Simulation summary

| crystal | symmetry | theory | ΔE<sub>f</sub> [eV per atom] |
|---|---|---|---|
| MgRuSn4 | I4/mcm | r²SCAN+rVV10 | -0.21 |